Simulation summary

- α-cristobalite SiO2(101) (Si-H coverage 4.9 nm⁻²), reaction Si-H* + BuSH → Si-SBu* + H2 (BuSH = butanethiol), supercell area 1.63 nm², p_gas = 10 Pa: transition-state theory on rev-vdW-DF2//r2SCAN+rVV10 (remark: not checked against measurements) common logarithm of k_des in s⁻¹ for the volatile product at 250 °C 11.2